Calculated properties

Within PBEsol, Ge substituting for As (site 3 of 7) in In4GaAl2As7 in Cm (1 in 21) is found to have a calculated widest band gap in the vicinity of the Fermi level of 0.266 eV and a calculated E$_{gap}$ (HOMO-LUMO) of 0.000 eV.
A neutral Cd-site vacancy (VCd) (site 5 of 5) in ZnCd$_5$S$_6$ in Pm, #6 (supercell size: 24 atoms) was studied in Hartree-Fock (remark: doubtful), where its calculated widest band gap in the vicinity of the Fermi level equals 2.326 eV and its calculated E$_{gap}$ (HOMO-LUMO) equals 2.326 eV.